Computed values

[r²SCAN] Sc3O4Br in Cmcm: crystal density = 4.11 g/cm³, formation energy with respect to competing phases = 28 meV atom⁻¹, E_coh = 6.63 eV/atom
[r²SCAN] MnGaB (manganese gallium boride) in Cmmm: bulk modulus B0 = 124 GPa
[r2SCANh] KSbTe2 in R-3m: total magnetic moment per atom = 0.00 Bohr magnetons per atom
[G0W0@r2SCAN (with r2SCAN's spin-orbit coupling added)] Ba4KOSb3 in I4/mcm: calculated minimum direct band gap (G0W0+SOC) = 2.05 eV, calculated Eg,dir − Eg (G0W0+SOC) = 0.06 eV